Simulation summary

formula; symmetry; system; theory; remark; result
SrCu intermetallic; -; film with its surfaces parallel to the (11-20) planes, ~8 Å thick, outermost Cu replaced by Au; GGA-PBEsol; -; "mean distance to the nearest neighbour 2.774 Å; height between the outermost atoms 6.520 Å; distance from a replaced site to the nearest atom of the rest of the film 2.533 Å"
FeGa4Al intermetallic; I4/mcm, tetragonal; -; vdW-DF2; -; "density of states within about 0.4 eV of the Fermi level 0.607 states/eV per atom; spin polarisation near the Fermi level -37.78 %; largest spin moment on one atom 1.302 μB"
W3TaSe7Te; P3m1, trigonal; -; HSE06+D3(BJ); doubtful: the cells may be in different spin or electronic states, so their differences needn't come from the stated change; density of states within about 0.4 eV of the Fermi level 0.198 states/eV per atom
Sc2NbZn; P4/mmm; -; GGA-PBEsol; -; elastic Debye temperature 353.6 K
lanthanum aluminum silicide La2AlSi; Amm2, orthorhombic; -; r²SCAN; -; density of states within about 0.4 eV of the Fermi level 0.798 states/eV per atom
CoNi2 intermetallic; P-3m1, trigonal; (0001) face, slab thickness = 6.0 Å; r²SCAN; doubtful: it includes the strain energy of another functional's geometry; surface energy 1.93 J/m2
Mn3Zr3Ge2Si; P-62m, hexagonal; -; MACE-MPA-0 (machine-learned potential); -; "shear modulus (Hill average) 63.94 GPa; Young's modulus (Hill average) 163.3 GPa; elastic constant C11 188.9 GPa; elastic constant C12 64.23 GPa; elastic constant C13 106.6 GPa; elastic constant C33 168.5 GPa"
GdPd2GaSi2; Cmmm; -; GGA-PBEsol; -; net magnetic moment 1.16 μB/atom